First-principles data

LDA gives tetragonal CaFI (No. 129) an electron band mass of 0.56 m₀. HSE06 gives tetragonal BeCu2GeS4 (No. 121) an electron band mass of 0.40 m₀. PBEsol gives In2Al2As3Sb (Cm) an electron band mass of 0.04 m₀. M11-L predicts that cubic Na3SbS4 (No. 215) has an electron band mass of 0.36 m₀. PBEsol predicts that tetragonal Ba2Ca2As2O (No. 139) has an electron band mass of 0.14 m₀. PBEsol gives Cs3RbTe2 (P-4m2) an electron band mass of 0.31 m₀. PBEsol gives rhombohedral Li4SrSb2 (lithium strontium antimonide) (No. 166) an electron band mass of 0.35 m₀. rVV10 predicts that monoclinic Sb3GaSe2S2Te2 (No. 8) (remark: doubtful) has an electron band mass of 0.26 m₀. SCAN gives triclinic Zr2S4Br3Cl (No. 1) an electron band mass of 2.67 m₀. r²SCAN predicts that monoclinic CsRbLi3I5 (cesium rubidium lithium iodide) (No. 8) has an electron band mass of 0.33 m₀. PBEsol gives monoclinic BSiGeP (No. 9) (remark: doubtful) an electron band mass of 0.32 m₀. PBEsol+SOC predicts that tetragonal NaBaAgSnSe4 (No. 82) has an electron band mass of 0.20 m₀. LDA gives orthorhombic Cd2Mg2SSe3 (No. 38) an electron band mass of 0.13 m₀. BLYP gives BaZn2MgSi2O8 (P-3) an electron band mass of 0.39 m₀. TPSS gives orthorhombic CsYLuF7 (cesium yttrium lutetium fluoride) (No. 38) an electron band mass of 0.52 m₀. r²SCAN gives trigonal MgLuCuP2 (magnesium lutetium copper phosphide) (No. 156) (remark: doubtful: the gap is so narrow that the bands may be inverted) an electron band mass of 0.39 m₀. HSE06 predicts that orthorhombic ordered Ga0.8Al0.2Sb (No. 44) has an electron band mass of 0.05 m₀. WC predicts that monoclinic SrCaCdS3 (strontium calcium cadmium sulfide) (No. 15) has an electron band mass of 0.25 m₀. LDA predicts that rhombohedral In2Al3As3P2 (No. 160) has an electron band mass of 0.09 m₀. r²SCAN gives rhombohedral InGa2Al2N5 (indium gallium aluminum nitride) (No. 160) an electron band mass of 0.21 m₀. OFR2 predicts that cubic TiRhAs (titanium rhodium arsenide) (No. 216) has an electron band mass of 0.63 m₀. PBEsol gives orthorhombic SrMgS4 (strontium magnesium sulfide) (No. 23) an electron band mass of 0.46 m₀. r²SCAN predicts that rhombohedral Gd3GaO6 (gadolinium gallium oxide) (No. 146) has an electron band mass of 0.44 m₀. HSE06+D3(BJ) predicts that monoclinic CdSbO2F (No. 11) has an electron band mass of 1.36 m₀.